Calculated properties

1. TiNbIn [P63/mmc]: r²SCAN bulk elastic modulus 138 GPa